{"formula": "NbW5Mo4", "sg": "P4/mmm", "case": "(101) face, 12.4 Å slab", "xc": "PBEsol", "work function Φ [eV]": 4.06}
{"formula": "Zr8Au", "sg": "I4/mmm", "case": "(100) surface, 19.1 Å film", "xc": "r2SCAN+SOC", "work function Φ [eV]": 3.40}
{"formula": "TaGe", "sg": "P213", "case": "(001) surface, 7.6 Å film", "xc": "r2SCAN+SOC", "work function Φ [eV]": 4.23}
{"formula": "AgCu3", "sg": "P4/mmm", "case": "(110) face, 11.4 Å slab", "xc": "HSE03", "work function Φ [eV]": 4.21}
{"formula": "eta-AuSn4", "sg": "Ccce", "case": "(010) face, 5.9 Å slab", "xc": "r2SCAN", "work function Φ [eV]": 3.79}
{"formula": "YIrZn", "sg": "Cmcm", "case": "(100) face, 4.1 Å slab", "xc": "HSEsol", "remark": "doubtful", "work function Φ [eV]": 3.28}
{"formula": "EuCdSn", "sg": "P63mc", "case": "(10-10) surface, 16.9 Å film", "xc": "r2SCAN", "work function Φ [eV]": 4.45}
{"formula": "V5Mo7", "sg": "C2/m", "case": "(100) surface, 12.9 Å film", "xc": "r2SCAN+SOC", "work function Φ [eV]": 4.62}
{"formula": "Mn2Bi3", "case": "slab model of the (0001) surface, about 9 Å thick, with rhenium in place of the outermost manganese", "xc": "AM05", "work function Φ [eV]": 3.52}
{"formula": "Ti5Ru4Rh", "sg": "P4/mmm", "case": "(110) face, 8.6 Å slab", "xc": "r2SCAN+SOC", "work function Φ [eV]": 4.55}
{"formula": "ScZr2Fe", "case": "(001) film, about 8 Å thick (on the ordered crystal's own axes), with Mn for the outermost Fe", "xc": "r2SCAN", "work function Φ [eV]": 3.59}
{"formula": "Mg2Ir3Sb", "sg": "P-3m1", "case": "(10-10) face, 3.8 Å slab", "xc": "HISS", "work function Φ [eV]": 4.06}
{"formula": "RuPtNi2", "sg": "I-4m2", "case": "(100) surface, 5.4 Å film", "xc": "HISS", "work function Φ [eV]": 5.22}
{"formula": "Nb2Mo", "sg": "I4/mmm", "case": "(001) face, 14.6 Å slab", "xc": "LDA", "work function Φ [eV]": 4.04}
{"formula": "TaNbNi2Al4", "sg": "Cm", "case": "(010) face, 5.6 Å slab", "xc": "BEEF-vdW", "work function Φ [eV]": 4.49}
{"formula": "Rh2Zn", "sg": "I4/mmm", "case": "(001) face, 16.4 Å slab", "xc": "r2SCAN+rVV10", "work function Φ [eV]": 5.19}
{"formula": "EuAuAs", "sg": "P63/mmc", "case": "(11-20) surface, 8.8 Å film", "xc": "PBEsol", "work function Φ [eV]": 3.64}
{"formula": "Mn4CuAl5", "sg": "P4/mmm", "case": "(110) face, 7.8 Å slab", "xc": "r2SCAN", "remark": "doubtful", "work function Φ [eV]": 4.59}
{"formula": "Pd6NiIn5", "sg": "Immm", "case": "(001) face, 6.5 Å slab", "xc": "LDA", "remark": "doubtful", "work function Φ [eV]": 4.45}
{"formula": "ZrReSe4", "sg": "C2/m", "case": "atomically thin sheet, 2-layer slab", "xc": "LDA", "work function Φ [eV]": 5.55}
{"formula": "Ir2Co", "case": "slab model of the (110) surface, around 9 Å thick, {100} surface in the parent cubic setting", "xc": "rev-vdW-DF2", "work function Φ [eV]": 5.62}
{"formula": "CaAu2GaAl", "case": "slab model of the (100) surface, about 8 Å thick, with indium in place of the outermost aluminum", "xc": "r2SCAN", "work function Φ [eV]": 4.04}
{"formula": "Nb2CN", "sg": "P3m1", "case": "(11-20) surface, 4.6 Å film", "xc": "r2SCAN+SOC", "work function Φ [eV]": 3.84}
{"formula": "Sc3HfC2Sb2", "sg": "P3m1", "case": "(11-20) face, 6.7 Å slab", "xc": "PBEsol", "work function Φ [eV]": 3.54}